crystal; space group; method; ΔE_f [eV/atom]
KLaTi2S6; C2/m; r2SCAN meta-GGA; -1.7